DFT-r2SCAN predicts that InGaZnO4 (R3m) with W on 25% of the Zn sites (3.1×10²¹ cm⁻³) (crystal with Ga and Zn in separate layers, periodic array of neutral dopants, at the undoped r2SCAN lattice, lowest competing form, site symmetry m) (remark: not checked against measurements) has an energy relative to the preferred form with site symmetry m of 0.01 eV, an average distance from W to its nearest neighbors of 2.079 Å, a shortest W nearest-neighbor distance of 1.969 Å, a maximum nearest-neighbor (NN) distance d_max of W of 2.238 Å, a displacement of the W atom from its ideal lattice site of 0.27 Å and a magnetic moment per impurity atom of 2.88 μ_B.
DFT-r2SCAN gives S-doped 4H-SiC (P6₃mc, 1.3×10²¹ cm⁻³, 2.78% of Si sites substituted) (periodic array of neutral dopants, site beside 4 C (hexagonal), at the undoped r2SCAN lattice, lowest competing form, moved to the site beside 4 C (quasi-cubic), site symmetry m) (remark: not checked against measurements) an energy relative to the preferred form with site symmetry m of 0.02 eV, an average distance from S to its nearest neighbors of 1.986 Å, a shortest S nearest-neighbor distance of 1.805 Å, a maximum nearest-neighbor (NN) distance d_max of S of 2.517 Å and a displacement of the S atom from its ideal lattice site of 0.21 Å.